Computed values

## amorphous-phase InGaZnO₄, H atom (of a hydroxyl; nearest O at 0.965 and 2.32 Å; its O has Zn at 1.97 Å (which has 4 O), Zn at 2.05 Å (5 O)) at interstitial H (charge -1; as a hydroxyl; nearest metals Zn at 2.3 Å, Zn at 2.5 Å, Ga at 2.6 Å, Zn at 2.6 Å and Ga at 2.7 Å)
r2SCAN meta-GGA results
remark: such values missed their lab check, which had only other elements; a learned potential made the glass; metals trap two of the electrons, and in HSE06 such forms are almost never as stable as charge +1
²H QCC (C_Q): 0.300 MHz
quadrupolar asymmetry: 0.06